{"formula": "MgHg3Ge2Se8", "sg": "C2, #5", "case": "biaxially strained by -0.8% in the (001) plane", "xc": "PET-OMat-S (machine-learned potential)", "volume [Å³ per atom]": 27.6}
{"formula": "SrCaSn2O6", "sg": "Fm-3m, #225", "case": "at p = 7.5 GPa", "xc": "PBEsol", "remark": "doubtful", "hole mass (harmonic mean over directions) [m_e]": 0.964}
{"formula": "Ga5PAs4", "sg": "R3m", "xc": "PBEsol", "volume [Å³ per atom]": 22.1}
{"formula": "Al2PAs", "sg": "Pm, #6", "case": "ε = +1.6% along [010], all other strain components zero", "xc": "PET-OMat-S+D3(BJ) (machine-learned potential)", "energy relative to the unstrained cell [meV/atom]": 2.516, "uniaxial stress, positive in tension [GPa]": 2.286}